DFT results

With DFT-r2SCAN, we obtain for Mg₆Pt₅Ag [P2/m, #10] a lattice constant a of 4.643 Å, a lattice constant b of 5.951 Å, a lattice constant c of 6.948 Å, a density of 10.76 g/cm³, a mean distance to the nearest neighbour of 2.727 Å and a β of the conventional cell of 98.99 °.

With DFT-r2SCAN, we obtain for CaInAs [P4/nmm, #129] a lattice constant a of 4.202 Å, a lattice constant c of 9.275 Å, a density of 4.659 g/cm³, a mean distance to the nearest neighbour of 2.693 Å and a shortest distance between two atoms of 2.553 Å.

Calculations on SrCuGa6 [P4/mmm] with DFT-r2SCAN yield a lattice constant a of 4.393 Å and a lattice constant c of 7.832 Å.

Calculations on the point defect Sc_Ti in TiNbGe [P4/nmm, #129] (1-in-8 replacement) with DFT-r2SCAN yield a lattice constant a of 3.663 Å, a lattice constant c of 7.392 Å, a mean distance from the doped site to its 8 nearest neighbours of 2.672 Å and a change in volume per atom of 1.129 %.

Calculations on HfCrAl₆ [P4/mmm, #123] with DFT-r2SCAN yield a lattice constant a of 3.883 Å and a lattice constant c of 8.417 Å.

With DFT-r2SCAN, we obtain for the point defect As_Si in Mg₂LaSi₂ [I4/mmm, #139] (x_As = 10%) a lattice constant a of 4.334 Å, a lattice constant c of 11.54 Å, a mean distance from the doped site to its nearest neighbour of 2.611 Å and a change in volume per atom of 0.264 %.

With DFT-HSE06, we obtain for Ag₅F₄Br [I4/m, #87] a lattice constant a of 8.065 Å, a lattice constant c of 5.296 Å, a density of 6.702 g/cm³, a mean distance to the nearest neighbour of 2.391 Å and a shortest distance between two atoms of 2.333 Å.

With DFT-r2SCAN, we obtain for shandite Ni₃Pb₂S₂ a lattice constant a of 5.632 Å and a lattice constant c of 13.58 Å. Experiment gives it a = 5.576, c = 13.658 Å (β, shandite, 298 K, natural specimen, X-ray diffraction).

With DFT-r2SCAN, we obtain for In₃AlAsSb₃ [Amm2, #38] a lattice constant a of 4.486 Å, a lattice constant b of 8.987 Å and a lattice constant c of 12.69 Å.

With DFT-r2SCAN, we obtain for Nb₃HfO₈ [Pmmm, #47] a lattice constant a of 3.021 Å, a lattice constant b of 6.865 Å, a lattice constant c of 6.941 Å, a density of 6.752 g/cm³, a mean distance to the nearest neighbour of 2.031 Å and a mean distance from Nb to its 6 nearest neighbours of 2.059 Å.

Calculations on the point defect W_Ti (next to 6 C) in Ti₈In₂C₃N₃ [P3̄m1, #164] (x_W = 3.12%) with DFT-r2SCAN yield a lattice constant a of 3.073 Å, a lattice constant c of 23.83 Å, a mean distance from the doped site to its 6 nearest neighbours of 2.178 Å and a change in volume per atom of -0.117 %.

With DFT-PBEsol, we obtain for the point defect Ir_Os in UOs₃B₂ [P6/mmm, #191] (x_Ir = 16.7%) a lattice constant a of 5.530 Å, a lattice constant c of 2.938 Å, a mean distance from the doped site to its 4 nearest neighbours of 2.176 Å and a change in volume per atom of 0.135 %.

With r²SCAN+rVV10, we obtain for the point defect Bi_Pb (site 1 of 4) in Pb₄S₃Te [Pm, #6] (1-in-16 replacement) a lattice constant a of 6.127 Å, a lattice constant b of 4.307 Å, a lattice constant c of 8.624 Å, a mean distance from the doped site to its 6 nearest neighbours of 3.025 Å and a change in volume per atom of -0.815 %.

Calculations on Ti₃Ru₂ [P4/mmm, #123] with DFT-r2SCAN yield a lattice constant a of 3.064 Å and a lattice constant c of 15.90 Å.

Calculations on PbTi₃O₇ [P2₁/m, #11] with DFT-r2SCAN yield a lattice constant a of 6.611 Å, a lattice constant b of 3.814 Å, a lattice constant c of 10.77 Å, a density of 5.718 g/cm³, a mean distance to the nearest neighbour of 1.913 Å and a β of the conventional cell of 98.19 °. As measured, PbTi3O7 (P21/m) has a density of 5790 kg/m³ (monoclinic).

Calculations on the point defect Ge_Si (site 2 of 3) in VNi₂Si₃ [R3m, #160] (1-in-12 replacement) with DFT-r2SCAN yield a lattice constant a of 3.781 Å, a lattice constant c of 19.37 Å, a mean distance from the doped site to its 4 nearest neighbours of 2.373 Å and a change in volume per atom of 1.064 %.

With DFT-r2SCAN, we obtain for Au substituting for Pt in SrCaPtAl [R3m] (14.3% Au) a lattice constant a of 4.339 Å, a lattice constant c of 23.47 Å, a mean distance from the doped site to its 3 nearest neighbours of 2.575 Å and a change in volume per atom of 0.624 %.

With DFT-HSE06, we obtain for Cl substituting for F in alpha-AlF3 [R-3c] (1 in 24) a lattice constant a of 5.025 Å, a lattice constant c of 12.62 Å and a mean distance from the doped site to its 2 nearest neighbours of 2.182 Å.

With DFT-r2SCAN, we obtain for In₂PAs [Pmm2, #25] a lattice constant a of 4.248 Å, a lattice constant b of 17.00 Å and a lattice constant c of 5.999 Å.

With DFT-HSE06, we obtain for Fr2ScTlBr6 [Fm-3m] a lattice constant a of 11.73 Å.

With r²SCAN+D3(BJ), we obtain for the point defect Zn_Au in AuF₂ [Cmce, #64] (1-in-8 replacement) a lattice constant a of 5.881 Å, a lattice constant b of 5.906 Å, a lattice constant c of 5.079 Å, a mean distance from the doped site to its 4 nearest neighbours of 1.973 Å and a change in volume per atom of -3.344 %.

Calculations on the point defect Ge_N (4-fold site) in LaTaN₂O [Fmm2, #42] (1-in-12 replacement) with DFT-r2SCAN yield a lattice constant a of 7.963 Å, a lattice constant b of 8.020 Å, a lattice constant c of 8.990 Å, a mean distance from the doped site to its 2 nearest neighbours of 2.552 Å and a change in volume per atom of 8.507 %.

With DFT-r2SCAN, we obtain for Hf₅Ti₂C₃N₄ [R3m, #160] a lattice constant a of 3.185 Å and a lattice constant c of 54.40 Å.

With DFT-r2SCAN, we obtain for CaLa₂Zn [Immm, #71] a lattice constant a of 3.693 Å, a lattice constant b of 5.453 Å, a lattice constant c of 12.52 Å, a density of 5.048 g/cm³, a mean distance to the nearest neighbour of 3.201 Å and a shortest distance between two atoms of 3.170 Å.